Computed values

r2SCAN meta-GGA run on amorphous InGaZnO4 of low density (4.75 g/cm³), O atom (bonded to 2 In and 1 Ga; 2.07 Å from the defect) at an O vacancy (charge +2; the missing O was bonded to 2 In and 1 Ga; nearest metals In at 1.9 Å, In at 2.5 Å, Ga at 2.7 Å, Ga at 3.4 Å and In at 3.8 Å) (remark: such values missed their lab check; a learned potential made the glass) finished: ¹⁷O quadrupolar coupling constant C_Q = 6.84 MHz, EFG asymmetry parameter η = 0.06